r2SCAN+rVV10 run on perovskite cell of 8 BaTiO3 units with co-substitution of 4 Ba by Na and 4 Ti by Ta, one quasi-random cell, stress-free, space group Cc (remark: not checked against measurements) finished: share of O in the valence band edge = 0.99, share of Ta in the conduction band edge = 0.55, share of Ti in the conduction band edge = 0.40
r2SCAN+rVV10 run on rutile-phase TiO2 containing 1 Lu and 1 Ta in place of Ti atoms per 16 formula units, lowest arrangement found, stress-free, space group Cm (remark: not checked against measurements; the rutile cell can't hold a distortion that may lower it; 4f levels left out) finished: share of O in the valence band edge = 0.97, share of Ti in the conduction band edge = 0.88, share of O in the conduction band edge = 0.06, share of Ta in the conduction band edge = 0.06
r2SCAN+rVV10 run on perovskite cell of 8 BaZrO3 units with co-substitution of 1 Zr by Ta and 1 O by N, lowest arrangement found, stress-free, space group P4 (remark: not checked against measurements; its symmetry isn't settled) finished: share of O in the valence band edge = 0.51, share of N in the valence band edge = 0.39, share of Ta in the valence band edge = 0.06, share of Zr in the conduction band edge = 0.59, share of Ta in the conduction band edge = 0.31, share of Ba in the conduction band edge = 0.05
r2SCAN+rVV10 run on Mg-doped rock-salt SrO (2 Mg replacing Sr in 16 formula units), one quasi-random cell, stress-free, space group Cm (remark: not checked against measurements) finished: share of O in the valence band edge = 0.94, share of Sr in the valence band edge = 0.06, share of Sr in the conduction band edge = 0.97
r2SCAN+rVV10 run on P-substituted anatase TiO2 with 4 of the Ti atoms replaced and 1 removed in every 16 formula units, lowest arrangement found, stress-free, space group P1 (remark: not checked against measurements) finished: share of O in the valence band edge = 0.96, share of Ti in the conduction band edge = 0.92, share of O in the conduction band edge = 0.08
r2SCAN+rVV10 run on perovskite BaTiO3 supercell of 8 formula units with 1 Ti replaced by Zn and 1 O removed, lowest arrangement found, stress-free, space group Cm (remark: not checked against measurements) finished: share of O in the valence band edge = 0.79, share of Zn in the valence band edge = 0.15, share of Ti in the valence band edge = 0.06, share of Ti in the conduction band edge = 0.92, share of O in the conduction band edge = 0.07